First-principles data

* RbLiMgSe₂ (I4̄m2): r2SCAN meta-GGA calculated band gap 3.20 eV
* Y₆AlGaN₂ (Fm3̄m), +2.25% shear, axes [110] and [001]: HSE06 hybrid DFT calculated band gap 0.00 eV